Computed values

When a W-on-Hf substitution next to interstitial H in monoclinic hafnium(IV) oxide in P21/c, No. 14 (Q = -1, S = 1, ~C1) is calculated with DD-PBE0 on HSE06 geometries, the total hydrogen spin population is 0.07 electrons, the total hafnium spin population is 0.07 electrons, the total oxygen spin population is 0.40 electrons and the total tungsten spin population is 1.46 electrons.
We ran r2SCAN molecular dynamics on the recoil ejection of GeF from the surface of fluorinated rutile GeO2(110), with 5.6 terminal F and 5.6 bridging F per nm² (GeF (bridging ligands included) given a 18.0 eV kick normal to and out of the surface, 4 Ge-O, 1 Ge-F and 1 F-Ge bonds to the surface, Ge lying 1.96 Å below the top atom, 1.07 nm² lateral cell, 0 K, one MD run, desorbing fragment = kicked atoms with retained ligands, minus any that broke loose) and found that its elevation gain of the departing fragment at 101.33 fs is 3.51 Å.
We ran PBEsol ΔSCF on HSE06 geometries on a Zn atom (bonded to 2 O at 1.93 to 1.96 Å, 1 Zn at 2.57 Å and 1 Al at 2.64 Å; 1.7 Å from the defect's centre; 0.7 Å into the amorphous In3GaZn2O8 from the interface) at an O vacancy (charge 0; 0.4 Å into the amorphous Al2O3 from the interface) in a stack of bilayer of a-Al2O3 on top of a-In3GaZn2O8 (remark: atoms' shifts narrowly missed their lab check; one small model of the interface) and found that its defect-induced shift in the Zn 2p binding energy of the same atom is 0.11 eV, its contribution of initial-state effects to the zinc 2p XPS shift compared with the same atom without the defect is 0.85 eV and its Zn 2p chemical shift due to final-state effects, relative to the same atom in the defect-free system is -0.74 eV.
When a vacancy of Al in theta-Al2O3 in C2/m (on the Al site with 4 O neighbours at a mean 1.77 Å, net spin 1 μB at charge -2 and 0 μB at charge -3) is calculated with DD-r2SCAN (remark: an unsure charge correction; such barriers missed their lab check, and real ones can be far lower), the classical e⁻ capture barrier (CCD curve crossing, q_initial = -2) is 1.97 eV, the nonradiative electron capture barrier in the Marcus approximation, charge state -2 before capture is 1.78 eV and the Marcus activation energy for hole capture by the defect in charge state -3 is 0.69 eV.
We ran LDA on α-PbO2-type TiO2 with 1 Zn for Ti and 2 F for O in 16 formula units (lowest arrangement found, stress-free) (remark: the same calculation in r2SCAN+rVV10 missed its lab check; these methods wrongly put other TiO2 phases below rutile; the α-PbO2-type cell's phonons weren't tested) and found that its relative energy (rutile = 0) is -14.0 meV per formula unit.
We ran harmonic transition-state theory on r2SCAN+rVV10//rev-vdW-DF2 on the reaction Ru(cymene)(chd)* → Ru(cyclo[C(CH(CH3)2)CHCHC(CH2)CHCH])(chd)* + H* on Ru(0001) precovered with 7.5 O per nm² (1.59 nm² cell, chd: 1,3-cyclohexadiene, cymene: p-cymene) (remark: the same calculation in rev-vdW-DF2 missed its lab check on clean surfaces' barriers; any barrier to entering the layer is left out; may be too fast, as any rise to the separated fragments isn't counted) and found that its log10 of the reactive sticking coefficient at 300 °C, neglecting site blocking by the layer is 0.0.
We ran HSE06 on Mg-doped polar orthorhombic (Pca2_1) HfO2 with Mg on 3.12% of cation sites, compensating vacancies on 1.56% and uncompensated vacancies on 3.12% of the O sites (fully relaxed, one Hf31MgO61 special quasirandom structure (SQS), single-domain, x_1 along the long axis and x_3 along P, with P referenced to fluorite) (remark: not checked against measurements) and found that its piezoelectric coefficient d33 is -2.1 pm/V, its piezoelectric coefficient d31 is -3.6 pm/V, its piezoelectric coefficient d32 is -1.4 pm/V, its piezoelectric coefficient d15 is -3.8 pm/V, its piezoelectric coefficient d24 is 5.5 pm/V and its effective piezoelectric coefficient d33,f of a clamped film along c is -3.51 pm/V.
When silicon (111) surface, initially bare with a (2×2) adatom and rest-atom structure, with 7.8 × 10¹⁴ I atoms/cm² adsorbed (surface area of 1.53 nm² per cell) is calculated with r2SCAN+rVV10 (remark: a rebuilt layer, which a real surface needn't reach; from a provisional projection), the mean I-Si ICOHP for added iodine bonded to 1 Si is -5.29 eV and the mean BO(I–Si) by ICOBI, added I bonded to 1 Si is 0.94.
When wurtzite GaN with 16.7% Zn and 16.7% Sn on the cation sublattice (zero stress, one Ga32Zn8Sn8N48 special quasirandom structure (SQS)) is calculated with HSE06 on r2SCAN+rVV10 geometries (remark: this method missed its lab check), the computed VBM–CBM gap (counting any defect levels) is 1.59 eV.
We ran r2SCAN+rVV10 on the reaction N2H4 → NHNH2* + H* (dissociative adsorption) on clean copper (110) surface (A = 1.08 nm² per surface cell) and found that its change in activation energy on including ZPE, with the adsorbed state as the initial state is -0.27 eV, its change in the transition-state energy on including ZPE, versus separated reactants is -0.18 eV, its zero-point energy correction to the adsorption energy before reaction is 0.09 eV and its zero-point correction to ΔE_rxn, from the separated reactants to the product is -0.10 eV.
When tetragonal-phase (P4mm) PbTiO3(001) with RuO2-terminated SrRuO3(001) top and bottom contacts shorted together (17-cation-plane film, PbO termination, cubic perovskite SrRuO3 electrodes coherently strained to the film, sharp single-domain model, top terminal cation plane fully Ca-substituted, polarization pointing up, toward the top interface) is calculated with TASK on r2SCAN+rVV10 geometries (remark: not checked against measurements; sensitive to spin; a band edge is near the Fermi level in r2SCAN+rVV10, so carriers may spill into the film), the electric field in the film perpendicular to the interfaces (positive in the polarisation direction) is -4.6 MV/cm.
When the band of the O-H stretch of OH bonded to Hf (the 3rd highest in wavenumber of 3 such; one mode per cell) at the reacting site before the step Hf-O-H* + Ti(OMe)4 → Hf-O-Ti(OMe)3* + MeOH (earlier: HfCl4 binds at O-H and loses Cl as HCl, then H2O replaces the grafted group's Cl with OH, releasing HCl (three times)) on Q³ α-cristobalite SiO2(101) surface (4.9 SiOH nm⁻²) (in-plane cell area of 1.6 nm²) is calculated with PBEsol (remark: not checked against measurements; rough, from few k-points), the IR band intensity per simulation cell (sum over both field directions parallel to the surface) is 53 km/mol.
We ran r2SCAN on an O atom (bonded to 1 In and 2 Ga; 2.81 Å from the defect) at interstitial H (charge +1; as a hydroxyl; nearest metals Ga at 2.3 Å, In at 2.7 Å, Ga at 3.1 Å, In at 3.3 Å and Ga at 3.3 Å) in amorphous In-Ga oxide (In:Ga = 1:2) (remark: not checked against measurements; a learned potential made the glass; without the cell's charged background, about 0.2 eV higher per unit of positive charge; with the core hole its sign may differ) and found that its ΔE_B(O 1s, initial state) with respect to the pristine-film O average is -0.01 eV and its O 1s binding energy shift in the initial-state approximation, relative to the same atom without the defect is 0.11 eV.
We ran r2SCAN-D4/SMD//B3LYP-D4 on the aqueous cleavage of the Ga-N bond of Ga(OH)2(H2O)-NH2 (a cluster model of GaN) by H3PO4 (3 further explicit waters, etchant at 1 mol/L, a path on which the metal first binds the new group) (remark: this method missed its lab check; includes the metal's uptake of water; the metal may hold too few waters) and found that its ΔG_RC relative to isolated reactants (T = 25 °C) is -16.1 kJ/mol and its Gibbs free energy of the first transition state (Ga-O bond formation) relative to the separated reactants at 25 °C is 0.9 kJ/mol.
When (Y, Li) co-doped anatase TiO2 (1 Y_Ti + 1 Li_i in 16 f.u.) (lowest-energy configuration found, zero stress, space group P1, axes of the ideal anatase cell with a ≤ b) is calculated with PBEsol (remark: not checked against measurements; the cell is polar, so this may be a frozen ferroelectric's response; includes local shifts around the defects), the polarization P from ionic displacements and formal charges is 2.8 μC cm⁻².
When an O atom (bonded to 3 In and 1 Zn; 2.68 Å from the defect) at an O vacancy with one H 2.3 Å away (charge -1; as H on metal; the missing O was bonded to 1 In and 2 Zn; the metals nearest to the vacant site are Zn at 1.5 Å, Zn at 1.6 Å, In at 1.8 Å, In at 3.0 Å and In at 3.7 Å) in amorphous InZnO_x (In/Zn = 5/1) is calculated with r2SCAN (remark: not checked against measurements; a learned potential made the glass; it may ionize in a larger cell; metals trap two of the electrons, and in HSE06 such forms are almost never as stable as charge +1; without the cell's charged background, about 0.2 eV higher per unit of positive charge; with the core hole its sign may differ), the ΔE_B(O 1s, initial state) with respect to the pristine-film O average is 0.14 eV and the O 1s binding energy shift in the initial-state approximation, relative to the same atom without the defect is -0.16 eV.
We ran LAK on r2SCAN geometries on an O atom (bonded to 4 In at 2.14 to 2.25 Å) in amorphous InGaO_x (In/Ga = 3/1) (quenched structure 5, no defects) (remark: such values missed their lab check; a learned potential made the glass) and found that its NQCC C_Q for ¹⁷O is -1.46 MHz.
We ran PBEsol ΔSCF on r2SCAN+rVV10 geometries on a C atom (in C10H29N5Ta; bonded to 3 H and N; C-N 1.46 Å; one of 7 alike) of reacted Ta(NMe2)5 (split into C8H23N4Ta (on N and Si), H (on N) and C2H6N (on Si)) on clean β-Si3N4(0001) surface (surface coverage 0.67 nm⁻²) (remark: its lab check passed, but had no case like this; the surface is metastable, as it has a lower form; other products may be lower) and found that its C 1s core ionization energy (relative to the vacuum level of the surface with no adsorbate, calibrated using one experimental peak) is 291.50 eV.
When Be on Ga's site next to In on Ga's site in wurtzite GaN in P63mc (charge 0, spin 1/2, about C1 symmetry, nucleus: N with 4 Ga at 1.95 Å, 2.99 Å from the atom with the most spin) is calculated with r2SCAN on HSE06 geometries, the ¹⁴N NQCC is 0.27 MHz and the local spin population from Voronoi analysis is 0.051 electrons.
When the bond-breaking step that turns adsorbed AlH3F into adsorbed AlH3 plus fluorine adatom on Al/Ru-terminated RuAl(110) is calculated with harmonic transition-state theory on RPBE//rev-vdW-DF2, the lg(k_fwd/s⁻¹) at 200 °C is 8.0, the lg(k_fwd/s⁻¹) at 300 °C is 9.2, the lg(k_fwd/s⁻¹) at 400 °C is 10.0 and the log10 of the reverse rate constant in s⁻¹ at 300 °C, per site at unit coverages is 13.1.
When an isolated Au adatom on Al(100) is calculated with transition-state theory on r2SCAN+rVV10 (remark: this method missed its lab check on barriers), the k_hop per path along the easiest direction (T = 25 °C) is 0.00018 s⁻¹, the k_hop per path along the easiest direction (T = 100 °C) is 0.33 s⁻¹, the k_hop per path along the easiest direction (T = 250 °C) is 1700 s⁻¹ and the k_hop per path along the easiest direction (T = 400 °C) is 200000 s⁻¹.
When Li on Zn's site next to Li on Zn's site in wurtzite ZnO in P63mc (in its lowest form at each charge) is calculated with DD-r2SCAN (remark: not checked against measurements), the minimum principal component of the elastic dipole tensor for q = 0 (positive = expansive) is -1.4 eV, the second-largest principal component of the elastic dipole tensor for charge state 0 (positive if the defect expands the lattice) is 1.9 eV and the largest principal value of the elastic dipole tensor in charge state 0 (positive for lattice expansion) is 5.5 eV.
We ran HSE06 on r2SCAN geometries on N-site P at an a+c mixed threading dislocation (TMD) in AlN (aluminium nitride) in P63mc, No. 186 (b = 1/3⟨11-23⟩, line direction [0001], slip plane (1-100), lowest-energy core found, one defect every 10.0 Å along the line) (remark: not checked against measurements) and found that its ground-state charge of the core-segregated defect with E_F at the middle of the band gap is 0.00 e, its thermodynamically stable defect charge state in bulk, midgap Fermi level is 0.00 e, its +2/0 charge-state transition energy at the dislocation core, referenced to the bulk valence band edge is 2.55 eV, its 0/-1 charge-state transition energy at the dislocation core, referenced to the bulk valence band edge is 3.21 eV, its -1/-2 charge-state transition energy at the dislocation core, referenced to the bulk valence band edge is 3.42 eV and its charge transition level ε(+2/+1) in the bulk, relative to the VBM is 0.08 eV.
When an Al-on-Ga substitution next to a Zn-on-Ga substitution in monoclinic gallium sesquioxide (charge +1, spin 1, on the Ga site with 4 O at a mean 1.84 Å and the Ga site with 6 O at a mean 2.00 Å, about C1 symmetry, nucleus: O with 2 Ga at 1.91 to 2.02 Å and 1 Zn at 2.00 Å, 3.13 Å from the atom with the most spin) is calculated with PBEsol on HSE06 geometries, the ¹⁷O Fermi contact term is -19.3 MHz, the ¹⁷O anisotropic hfi parameter (A∥ − a)/2 is -40.2 MHz, the ¹⁷O quadrupole coupling constant is -4.97 MHz and the local spin population from Voronoi analysis is 0.520 electrons.